First-principles data

Q: What does r²SCAN+SOC give for HfZrTi2As2 [I4mm] (remark: doubtful: it includes the strain energy of another functional's geometry)?
A: The ΔE<sub>f</sub> is -1.06 eV per atom.

Task: estimate the rVV10 result for neutral Te<sub>Mo</sub> (3-fold site) in orthorhombic Mo<sub>3</sub>VS<sub>4</sub>Te<sub>4</sub> [No. 44] (supercell size: 24 atoms).
Answer: electronic DOS in a window of about ±0.4 eV centered on the Fermi energy 0.535 states/eV per atom

Task: estimate the DFT-r2SCAN result for the (11-20) surface plane of trigonal LiRaFeF<sub>6</sub> [No. 149] (8.0 Å thick film).
Answer: CBM depth below vacuum 4.86 eV

Task: estimate the DFT-HSE06 result for the (11-20) surface plane of rhombohedral RbRuF<sub>6</sub> (rubidium hexafluororuthenate(V)) [No. 166] (7.8 Å thick film).
Answer: ⟨d<sub>NN</sub>⟩ 1.992 Å, vertical distance between the film's topmost and bottommost nuclei 6.679 Å and minimum nearest-neighbour distance 1.837 Å

Q: What does optB88-vdW give for Ga<sub>Sn</sub> in tetragonal Rh<sub>3</sub>BSn [No. 140] (substituted fraction x = 1/6) (remark: doubtful: it includes the strain energy of another functional's geometry)?
A: The substitutional energy is -0.79 eV.

Q: What does DFT-PBEsol give for Ti substituting for Sc in Sc2Pt9Ni [P4/mmm] (1 in 4)?
A: The substitutional energy is 0.44 eV.

Task: estimate the TM result for P<sub>Si</sub> (site 2 of 2) in tetragonal BaSrMg<sub>2</sub>Si<sub>2</sub> [No. 99] (substituted fraction x = 1/16) (remark: doubtful: it includes the strain energy of another functional's geometry).
Answer: substitutional energy -1.19 eV

Task: estimate the MACE-MPA-0 (machine-learned potential) result for a neutral Ba vacancy in Ba2Pt6GaGe [R-3m] (30-atom cell, from the pure elements).
Answer: defect formation energy 3.93 eV